Computed values

compound & space group & case & functional & remark & result & measured \\
\hline
K2S & Fm-3m & Bi substituting for S, 1 in 8 & PBEsol0 & doubtful & calculated largest energy gap near the Fermi level 1.285 eV & - \\
HfSiO4 & F-43m & (110) surface, 11.7 Å film & HSE06@PBE & - & calculated bandgap 2.57 eV & bulk HfSiO4 (amorphous): band gap 6.0 eV \\
GaInS2 & Pmn2_1 & neutral S vacancy (V_S) (next to 1 Ga and 2 In), 32-atom supercell & GGA-PBEsol & - & mean radial displacement of the defect's first coordination shell (positive outward) -0.335 angstrom; maximum atomic displacement in the host lattice 0.382 angstrom & - \\
wurtzite gallium arsenide & - & (11-20) slab, 6.0 Å slab & GGA-PBEsol & - & γ_surf 0.64 J m⁻² & GaAs (zinc-blende, F-43m): surface energy 0.86 J/m² ((110) face) \\
HfPt2S6 & P-31m & ultrathin sheet, 1 monolayer & r2SCAN+D3(BJ) & - & average electron effective mass 1.08 m0 & - \\
AlGa3O6 & Cm & neutral Al vacancy (V_Al), 40 atoms per supercell, pure elements as reference & GGA-PBEsol & - & ΔE_f 12.45 eV & - \\
AgBiLiNbO6 & R3 & - & MACE-MPA-0 (machine-learned potential) & - & V/N 12.8 A^3/atom & - \\
CSi3 & Pm & Al dopant on a Si site (Al_Si) (site 9 of 9), substitution level 1/18 & GGA-PBEsol & - & unit cell dimension a 6.153 angstrom; unit-cell edge length b 3.331 angstrom; lattice parameter c 8.705 angstrom; average distance from the impurity site to the 3 nearest atoms 2.073 angstrom; change in cell volume per atom 1.323 % & - \\
B1 lithium chloride & - & (110) slab, 10.7 Å slab & SevenNet-0 (machine-learned potential) & - & γ_surf 0.31 J m⁻² & - \\
CrTe4Ti & C2/m & - & rev-vdW-DF2 & - & average interlayer spacing 6.439 angstrom & - \\
ZnSnAsSb & R3m & neutral As vacancy, 28-atom cell & r2SCAN meta-GGA & - & N(E) within ~0.4 eV of E_F 0.137 states/eV per atom & - \\
AsNbPTa & Imm2 & (100) slab, 10.1 Å slab & GGA-PBE & - & N(E) within ~0.2 eV of E_F 0.561 states/eV per atom & - \\
AlCu & - & (11-20)-oriented film, roughly 8 Å in thickness, outermost Al sites occupied by Co & GGA-PBEsol & - & mean NN distance 2.392 angstrom; geometric thickness (center to center of the outermost atoms) 6.114 angstrom; separation between a replacement atom and the closest atom in the rest of the thin film 2.290 angstrom & - \\
Al3AsIn3P3Sb2 & P31m & (10-10) slab, 18.9 Å slab & B3LYP & - & calculated E_g^dir 1.555 eV & - \\
CHfNW & P3m1 & (11-20) slab, 7.4 Å slab & GGA-PBEsol & - & mean NN distance 2.099 angstrom; film thickness (nucleus to nucleus) 6.058 angstrom; shortest interatomic distance 1.985 angstrom & - \\
MgSnZn4O6 & Cm & - & PBE+D3(BJ) & doubtful: it includes the strain energy of another functional's geometry & formation energy from the elements -1.52 eV atom⁻¹ & - \\
cubic magnesium silicide & - & (111) slab, 18.3 Å slab & r2SCAN meta-GGA & - & ionization energy 3.33 eV & - \\
CaF2I2Sn & P4mm & ultrathin sheet, 1 monolayer & HSE06@PBE & doubtful & ionization energy 6.54 eV & - \\
InGaSSe & R3m & sheet, 3 layers & r2SCAN+D3(BJ) & - & cleavage energy E_cl 0.29 J m⁻² & - \\
Ca3MnO4 & C2/m & (010) slab, 8.3 Å slab & GGA-PBEsol & - & γ_surf 1.35 J m⁻² & - \\
niobium disulfide & - & neutral Nb on the S site (Nb_S) in a sheet, in the sulfur-rich limit, using a cell of 36 atoms & r2SCAN+SOC & doubtful: it includes the strain energy of another functional's geometry & ΔE_f 6.34 eV & - \\
ZrNbC2 & R-3m & Ti substituting for Nb, 1 in 7 & r2SCAN meta-GGA & - & substitutional energy -0.46 eV & - \\
BGaP2 & P3m1 & Ge dopant on a Ga site (Ge_Ga), substitution level 1/9 & GGA-PBEsol & - & unit cell dimension a 3.485 angstrom; lattice parameter c 5.914 angstrom; average distance from the impurity site to the 4 nearest atoms 2.281 angstrom; change in cell volume per atom -0.047 % & - \\
wurtzite indium antimonide & - & (11-20) slab, 9.4 Å slab & GGA-PBE & - & electron affinity 3.84 eV & InSb (cubic, F-43m): electron affinity 4.59 eV \\
As2Br3Ca2PSi2 & Cm & - & DFT-LDA & doubtful: it includes the strain energy of another functional's geometry & formation energy from the elements -0.79 eV atom⁻¹ & - \\
CdHgIr2O6 & Amm2 & - & GGA-PBE & - & formation energy from the elements -0.60 eV atom⁻¹ & - \\
S4Se2Sn2Ti & Cm & - & r2SCAN+rVV10 & - & formation energy from the elements -0.81 eV atom⁻¹ & - \\
BGaSb2 & P3m1 & (11-20) slab, 7.9 Å slab & optB88-vdW & - & electron affinity 4.28 eV & - \\
PtS2Se2Zr & P3m1 & Cl dopant on a S site (Cl_S) (next to 3 Zr), substitution level 1/8 & PET-MAD-S 1.6 (machine-learned potential) & doubtful: it includes the strain energy of another functional's geometry & substitutional energy -0.36 eV & - \\
Bi2GeSe2Te2 & R-3m & (10-11) slab, 7.1 Å slab & GGA-PBEsol & - & vacuum work function 4.83 eV & - \\
zinc-blende gallium phosphide & - & (110) slab, 7.8 Å slab & GGA-PBEsol & - & calculated E_g^dir 1.766 eV & bulk GaP (sphalerite, F-43m): smallest direct gap 2.9 eV \\
AlNTi2 & P6_3/mmc & neutral N vacancy (V_N), 32 atoms per supercell, pure elements as reference & GGA-PBEsol & - & ΔE_f 5.06 eV & - \\